Calculations on the reaction TiCpCl3(g) + 7/2 SiH2I2(g) → TiSi2(s) + 3/2 SiCl2(g) + 5/2 C2H2(g) + 7/2 H2(g) + 7 I(g) with optB88-vdW//rev-vdW-DF2 (remark: this method missed its lab check, putting depositions too far uphill) yield an electronic contribution to the reaction energy of 20.43 eV, a free energy change of the reaction at 200 °C, 1 bar of each gas of 14.40 eV, a free energy change of the reaction at 300 °C, 1 bar of each gas of 13.22 eV and a free energy change of the reaction at 400 °C, 1 bar of each gas of 12.04 eV. Calculations on the reaction Ru(dmbd)(CO)3(g) + 3 CH3OH(g) → Ru(s) + dmbd(g) + 6 HCHO(g) (dmbd: 2,3-dimethylbutadiene) with r2SCAN+rVV10//rev-vdW-DF2 (remark: this method missed its lab check, putting depositions too far uphill) yield an electronic contribution to the reaction energy of 5.69 eV, a free energy change of the reaction at 200 °C, 1 bar of each gas of 3.11 eV, a free energy change of the reaction at 300 °C, 1 bar of each gas of 2.67 eV and a free energy change of the reaction at 400 °C, 1 bar of each gas of 2.24 eV. Calculations on the reaction Ni(iPr-dad)2(g) + 10 CH3CH2OH(g) → Ni(s) + 10 CH2CHOH(g) + 4 HCN(g) + 12 CH4(g) (iPr-dad: 1,4-diisopropyl-1,4-diazabutadiene) with rev-vdW-DF2 (remark: this method missed its lab check, putting depositions too far uphill) yield an electronic contribution to the reaction energy of 9.93 eV, a free energy change of the reaction at 200 °C, 1 bar of each gas of -2.67 eV, a free energy change of the reaction at 300 °C, 1 bar of each gas of -4.94 eV and a free energy change of the reaction at 400 °C, 1 bar of each gas of -7.20 eV. Calculations on the reaction Ir(CH2CHCH2)3(g) + 21/2 chd(g) → Ir(s) + 21/2 C6H6(g) + 9 CH4(g) (chd: 1,3-cyclohexadiene) with r2SCAN+rVV10//rev-vdW-DF2 (remark: this method missed its lab check, putting depositions too far uphill) yield an electronic contribution to the reaction energy of -13.18 eV, a free energy change of the reaction at 200 °C, 1 bar of each gas of -18.44 eV, a free energy change of the reaction at 300 °C, 1 bar of each gas of -19.42 eV and a free energy change of the reaction at 400 °C, 1 bar of each gas of -20.40 eV. With rev-vdW-DF2, we obtain for the reaction Sc(N(CH3)2)3(g) + SiH3Cl(g) → ScSi(s) + 3 CH3NCH2(g) + 5/2 H2(g) + HCl(g) (remark: this method missed its lab check, putting depositions too far uphill) an electronic contribution to the reaction energy of 3.36 eV, a free energy change of the reaction at 200 °C, 1 bar of each gas of 0.05 eV, a free energy change of the reaction at 300 °C, 1 bar of each gas of -0.53 eV and a free energy change of the reaction at 400 °C, 1 bar of each gas of -1.12 eV. With RPBE//rev-vdW-DF2, we obtain for the reaction W(C6H6)2(g) + 3 NH3(g) → W(s) + 9/2 C2H4(g) + 3 HCN(g) (remark: this method missed its lab check, putting depositions too far uphill) an electronic contribution to the reaction energy of 3.64 eV, a free energy change of the reaction at 200 °C, 1 bar of each gas of 0.05 eV, a free energy change of the reaction at 300 °C, 1 bar of each gas of -0.61 eV and a free energy change of the reaction at 400 °C, 1 bar of each gas of -1.26 eV.